Computed values

r2SCAN+rVV10 predicts that the etch step (*N)SiF3 + HF(g) + NH3(g) → *NH + NH3(g) + SiF4(g) (HF breaking the last Si-N back bond, with NH3 as the proton's relay; once the site has reacted with 2 HF) on amorphous Si$_3$N$_4$ with NH$_2$ and NH surface densities of 4.3 and 4.3 nm⁻² (at the Si that starts bonded to F at 1.58, F at 1.58, F at 1.58 and N at 1.67 Å, whose 1.67 Å bond breaks, 1.16 nm² cell) (remark: not checked against measurements; one patch of a glass that a learned potential made; one site of one small amorphous model; the surface is metastable, as it has a lower form) has an E$_{coads}$ (both molecules before reaction, negative when bound) of -1.42 eV. rev-vdW-DF2//r2SCAN+rVV10 gives the etch step (*NH)SiF3 + HF(g) + H2O(g) → *NH2 + H2O(g) + SiF4(g) (HF breaking the last Si-N back bond, with H2O as the proton's relay) on α-cristobalite SiO2(101) with 4.9 single silanols per nm² (1.63 nm² cell) (remark: not checked against measurements; the reference surface relaxed to a lower form) an E$_{coads}$ (both molecules before reaction, negative when bound) of -1.15 eV, a net energy change from isolated reactants to isolated products of -0.54 eV and an energy of reaction from infinitely separated reactants to surface-bound products prior to desorption of -1.16 eV. HSE06-D3(BJ)//r2SCAN+rVV10 predicts that the etch step *GaF2 + *N + HF(g) + H2O(g) → *GaF2-F + *N-H + H2O(g), where F is shared with Ga (HF splitting its H-F bond over GaF2 and N, with H2O as the proton's relay) on 3/4-ML F-covered GaN(0001) (ML = one F per top Ga) (1.05 nm² cell) (remark: not checked against measurements; the polar slab has an unscreened field) has an E$_{coads}$ of both molecules before reaction (negative if bound) of -3.13 eV. rev-vdW-DF2//r2SCAN+rVV10 gives the etch step (*Ge)2(*GeH)Ge(SH) + HF(g) + HF(g) → (*Ge)(*GeH)GeF(SH) + *GeH + HF(g) (HF breaking the Ge-Ge back bond, with a second HF as the proton's relay) on one-SH-one-H-per-dimer Ge(100)-(2×1) with all SH on the same side of the row (at a site where one Ge atom starts bonded to S at 2.26, Ge at 2.45, Ge at 2.46, Ge at 2.50 Å, 1.28 nm² cell) (remark: not checked against measurements) an E$_{coads}$ of both molecules before reaction (negative if bound) of -0.90 eV, an energy of reaction between the separated reactants and the separated products of 0.49 eV, a reaction energy from the separated reactants to the separated products, at the best site found of 0.23 eV and an energy change from the separated reactants to the products as adsorbed, desorption not included of 0.04 eV.